DFT results

When conduction electrons in zinc metatitanate (ZnTiO3) [R-3c] is calculated with HSE06 + SOC, the Seebeck coefficient at 900 K and a carrier concentration of 1e+18 cm⁻³ is -824 μV K⁻¹, the Seebeck coefficient at 900 K and a carrier concentration of 1e+19 cm⁻³ is -625 μV K⁻¹, the Seebeck coefficient at 900 K and a carrier concentration of 1e+20 cm⁻³ is -427 μV K⁻¹ and the Seebeck coefficient at 900 K and a carrier concentration of 1e+21 cm⁻³ is -230 μV K⁻¹. When holes in nitratine (NaNO3) [R-3c] is calculated with r2SCAN + SOC (remark: The holes are so heavy that they may hop rather than move in bands, which the calculation assumes), the Seebeck coefficient at 900 K and a carrier concentration of 1e+18 cm⁻³ is 918 μV K⁻¹, the Seebeck coefficient at 900 K and a carrier concentration of 1e+19 cm⁻³ is 720 μV K⁻¹, the Seebeck coefficient at 900 K and a carrier concentration of 1e+20 cm⁻³ is 521 μV K⁻¹ and the Seebeck coefficient at 900 K and a carrier concentration of 1e+21 cm⁻³ is 321 μV K⁻¹. When conduction electrons in Zn2Si2As3P [C2] is calculated with r2SCAN + SOC, the Seebeck coefficient at 900 K and a carrier concentration of 1e+18 cm⁻³ is -649 μV K⁻¹, the Seebeck coefficient at 900 K and a carrier concentration of 1e+19 cm⁻³ is -452 μV K⁻¹, the Seebeck coefficient at 900 K and a carrier concentration of 1e+20 cm⁻³ is -261 μV K⁻¹ and the Seebeck coefficient at 900 K and a carrier concentration of 1e+21 cm⁻³ is -116 μV K⁻¹. We ran r2SCAN + SOC on conduction electrons in lutetium orthovanadate (LuVO4) [Cmcm] and found that its Seebeck coefficient at 900 K and a carrier concentration of 1e+18 cm⁻³ is -710 μV K⁻¹, its Seebeck coefficient at 900 K and a carrier concentration of 1e+19 cm⁻³ is -512 μV K⁻¹, its Seebeck coefficient at 900 K and a carrier concentration of 1e+20 cm⁻³ is -317 μV K⁻¹ and its Seebeck coefficient at 900 K and a carrier concentration of 1e+21 cm⁻³ is -148 μV K⁻¹. When conduction electrons in Mg5Te4S [I-4m2] is calculated with r2SCAN + SOC, the Seebeck coefficient at 900 K and a carrier concentration of 1e+18 cm⁻³ is -500 μV K⁻¹, the Seebeck coefficient at 900 K and a carrier concentration of 1e+19 cm⁻³ is -307 μV K⁻¹ and the Seebeck coefficient at 900 K and a carrier concentration of 1e+20 cm⁻³ is -147 μV K⁻¹. We ran HSE06 + SOC on free holes in lanthanum molybdenum nitride La3MoN5 [I4/mcm] and found that its Seebeck coefficient at 900 K and a carrier concentration of 1e+18 cm⁻³ is 775 μV K⁻¹, its Seebeck coefficient at 900 K and a carrier concentration of 1e+19 cm⁻³ is 579 μV K⁻¹, its Seebeck coefficient at 900 K and a carrier concentration of 1e+20 cm⁻³ is 381 μV K⁻¹ and its Seebeck coefficient at 900 K and a carrier concentration of 1e+21 cm⁻³ is 184 μV K⁻¹. We ran r2SCAN + SOC on electrons in LuBi2O4I [P4/mmm] and found that its Seebeck coefficient at 900 K and a carrier concentration of 1e+18 cm⁻³ is -476 μV K⁻¹, its Seebeck coefficient at 900 K and a carrier concentration of 1e+19 cm⁻³ is -282 μV K⁻¹ and its Seebeck coefficient at 900 K and a carrier concentration of 1e+20 cm⁻³ is -112 μV K⁻¹. We ran HSE06 + SOC on holes in Tl2P2S6 [Immm] and found that its Seebeck coefficient at 900 K and a carrier concentration of 1e+18 cm⁻³ is 777 μV K⁻¹, its Seebeck coefficient at 900 K and a carrier concentration of 1e+19 cm⁻³ is 579 μV K⁻¹, its Seebeck coefficient at 900 K and a carrier concentration of 1e+20 cm⁻³ is 380 μV K⁻¹ and its Seebeck coefficient at 900 K and a carrier concentration of 1e+21 cm⁻³ is 179 μV K⁻¹. When electrons in CaCu2O2 [I41/amd] is calculated with HSE06 + SOC, the Seebeck coefficient at 900 K and a carrier concentration of 1e+18 cm⁻³ is -484 μV K⁻¹, the Seebeck coefficient at 900 K and a carrier concentration of 1e+19 cm⁻³ is -290 μV K⁻¹ and the Seebeck coefficient at 900 K and a carrier concentration of 1e+20 cm⁻³ is -122 μV K⁻¹. When free holes in orthorhombic silver tantalate is calculated with r2SCAN + SOC, the Seebeck coefficient at 900 K and a carrier concentration of 1e+18 cm⁻³ is 880 μV K⁻¹, the Seebeck coefficient at 900 K and a carrier concentration of 1e+19 cm⁻³ is 681 μV K⁻¹, the Seebeck coefficient at 900 K and a carrier concentration of 1e+20 cm⁻³ is 483 μV K⁻¹ and the Seebeck coefficient at 900 K and a carrier concentration of 1e+21 cm⁻³ is 288 μV K⁻¹. We ran HSE06 + SOC on free holes in Cd4OS3 [Pmn2_1] and found that its Seebeck coefficient at 900 K and a carrier concentration of 1e+18 cm⁻³ is 748 μV K⁻¹, its Seebeck coefficient at 900 K and a carrier concentration of 1e+19 cm⁻³ is 550 μV K⁻¹, its Seebeck coefficient at 900 K and a carrier concentration of 1e+20 cm⁻³ is 355 μV K⁻¹ and its Seebeck coefficient at 900 K and a carrier concentration of 1e+21 cm⁻³ is 174 μV K⁻¹. We ran HSE06 + SOC on holes in Mg2HgZn2Se5 [I-4m2] and found that its Seebeck coefficient at 900 K and a carrier concentration of 1e+18 cm⁻³ is 689 μV K⁻¹, its Seebeck coefficient at 900 K and a carrier concentration of 1e+19 cm⁻³ is 491 μV K⁻¹, its Seebeck coefficient at 900 K and a carrier concentration of 1e+20 cm⁻³ is 296 μV K⁻¹ and its Seebeck coefficient at 900 K and a carrier concentration of 1e+21 cm⁻³ is 117 μV K⁻¹. We ran r2SCAN + SOC on conduction electrons in strontium tetrafluoroborate (Sr(BF4)2) [P-3m1] and found that its Seebeck coefficient at 900 K and a carrier concentration of 1e+18 cm⁻³ is -598 μV K⁻¹, its Seebeck coefficient at 900 K and a carrier concentration of 1e+19 cm⁻³ is -400 μV K⁻¹, its Seebeck coefficient at 900 K and a carrier concentration of 1e+20 cm⁻³ is -211 μV K⁻¹ and its Seebeck coefficient at 900 K and a carrier concentration of 1e+21 cm⁻³ is -74 μV K⁻¹. We ran HSE06 + SOC on conduction electrons in sodium tetrathiostannate (Na4SnS4) [P-42_1c] and found that its Seebeck coefficient at 900 K and a carrier concentration of 1e+18 cm⁻³ is -497 μV K⁻¹, its Seebeck coefficient at 900 K and a carrier concentration of 1e+19 cm⁻³ is -302 μV K⁻¹ and its Seebeck coefficient at 900 K and a carrier concentration of 1e+20 cm⁻³ is -128 μV K⁻¹. When conduction electrons in double perovskite CaSr2TeO6 is calculated with r2SCAN + SOC, the Seebeck coefficient at 900 K and a carrier concentration of 1e+18 cm⁻³ is -571 μV K⁻¹, the Seebeck coefficient at 900 K and a carrier concentration of 1e+19 cm⁻³ is -374 μV K⁻¹, the Seebeck coefficient at 900 K and a carrier concentration of 1e+20 cm⁻³ is -195 μV K⁻¹ and the Seebeck coefficient at 900 K and a carrier concentration of 1e+21 cm⁻³ is -101 μV K⁻¹. We ran r2SCAN + SOC on free holes in lanthanum copper oxide LaCuO2 [P6_3/mmc] and found that its Seebeck coefficient at 900 K and a carrier concentration of 1e+18 cm⁻³ is 915 μV K⁻¹, its Seebeck coefficient at 900 K and a carrier concentration of 1e+19 cm⁻³ is 717 μV K⁻¹, its Seebeck coefficient at 900 K and a carrier concentration of 1e+20 cm⁻³ is 518 μV K⁻¹ and its Seebeck coefficient at 900 K and a carrier concentration of 1e+21 cm⁻³ is 320 μV K⁻¹. When electrons in Ba2CaC6O6N6 [R-3] is calculated with HSE06 + SOC, the Seebeck coefficient at 900 K and a carrier concentration of 1e+18 cm⁻³ is -824 μV K⁻¹, the Seebeck coefficient at 900 K and a carrier concentration of 1e+19 cm⁻³ is -626 μV K⁻¹, the Seebeck coefficient at 900 K and a carrier concentration of 1e+20 cm⁻³ is -428 μV K⁻¹ and the Seebeck coefficient at 900 K and a carrier concentration of 1e+21 cm⁻³ is -229 μV K⁻¹. When free holes in titanium tin oxide Ti2Sn3O10 [Cmm2] is calculated with HSE06 + SOC, the Seebeck coefficient at 900 K and a carrier concentration of 1e+18 cm⁻³ is 695 μV K⁻¹, the Seebeck coefficient at 900 K and a carrier concentration of 1e+19 cm⁻³ is 497 μV K⁻¹, the Seebeck coefficient at 900 K and a carrier concentration of 1e+20 cm⁻³ is 301 μV K⁻¹ and the Seebeck coefficient at 900 K and a carrier concentration of 1e+21 cm⁻³ is 128 μV K⁻¹. We ran HSE06 + SOC on conduction electrons in strontium lanthanum aluminum sulfide SrLaAlS4 [P2_1/m] and found that its Seebeck coefficient at 900 K and a carrier concentration of 1e+18 cm⁻³ is -570 μV K⁻¹, its Seebeck coefficient at 900 K and a carrier concentration of 1e+19 cm⁻³ is -373 μV K⁻¹ and its Seebeck coefficient at 900 K and a carrier concentration of 1e+20 cm⁻³ is -186 μV K⁻¹. When free holes in ZrP2O6F2 [P-3m1] is calculated with HSE06 + SOC, the Seebeck coefficient at 900 K and a carrier concentration of 1e+18 cm⁻³ is 749 μV K⁻¹, the Seebeck coefficient at 900 K and a carrier concentration of 1e+19 cm⁻³ is 550 μV K⁻¹, the Seebeck coefficient at 900 K and a carrier concentration of 1e+20 cm⁻³ is 352 μV K⁻¹ and the Seebeck coefficient at 900 K and a carrier concentration of 1e+21 cm⁻³ is 157 μV K⁻¹. When free holes in hafnium titanium nitride HfTi2N4 [Cmcm] is calculated with r2SCAN + SOC (remark: The undoped crystal's own electrons and holes change the coefficient by 10 μV/K or more up to 10²¹ per cm³ at 300 K, up to 10²¹ at 600 K and up to 10²¹ at 900 K, and the second set's often at heavier doping and lower temperature too. Those values hang on the overlap, and on giving electrons and holes the same relaxation time. r2SCAN can close a real gap. HSE06 gives these bands no gap), the Seebeck coefficient at 900 K and a carrier concentration of 1e+18 cm⁻³ is 3 μV K⁻¹, the Seebeck coefficient at 900 K and a carrier concentration of 1e+19 cm⁻³ is 3 μV K⁻¹, the Seebeck coefficient at 900 K and a carrier concentration of 1e+20 cm⁻³ is 8 μV K⁻¹ and the Seebeck coefficient at 900 K and a carrier concentration of 1e+21 cm⁻³ is 47 μV K⁻¹. We ran r2SCAN + SOC on conduction electrons in mercury telluride (HgTe) [F-43m] (remark: The undoped crystal's own electrons and holes change the coefficient by 10 μV/K or more up to 10¹⁸ per cm³ at 300 K, up to 10¹⁹ at 600 K and up to 10¹⁹ at 900 K, and the second set's often at heavier doping and lower temperature too. Those values hang on the gap, and on giving electrons and holes the same relaxation time. r2SCAN can close a real gap. HSE06 gives these bands no gap) and found that its Seebeck coefficient at 900 K and a carrier concentration of 1e+18 cm⁻³ is -42 μV K⁻¹, its Seebeck coefficient at 900 K and a carrier concentration of 1e+19 cm⁻³ is -72 μV K⁻¹ and its Seebeck coefficient at 900 K and a carrier concentration of 1e+20 cm⁻³ is -94 μV K⁻¹. When conduction electrons in ScCuSrTe2S [Cmcm] is calculated with HSE06 + SOC, the Seebeck coefficient at 900 K and a carrier concentration of 1e+18 cm⁻³ is -514 μV K⁻¹, the Seebeck coefficient at 900 K and a carrier concentration of 1e+19 cm⁻³ is -354 μV K⁻¹, the Seebeck coefficient at 900 K and a carrier concentration of 1e+20 cm⁻³ is -174 μV K⁻¹ and the Seebeck coefficient at 900 K and a carrier concentration of 1e+21 cm⁻³ is -65 μV K⁻¹. We ran HSE06 + SOC on free holes in calcium acid pyrophosphate (CaH2P2O7) [C2/c] (remark: The holes are so heavy that they may hop rather than move in bands, which the calculation assumes) and found that its Seebeck coefficient at 900 K and a carrier concentration of 1e+18 cm⁻³ is 851 μV K⁻¹, its Seebeck coefficient at 900 K and a carrier concentration of 1e+19 cm⁻³ is 652 μV K⁻¹, its Seebeck coefficient at 900 K and a carrier concentration of 1e+20 cm⁻³ is 454 μV K⁻¹ and its Seebeck coefficient at 900 K and a carrier concentration of 1e+21 cm⁻³ is 255 μV K⁻¹.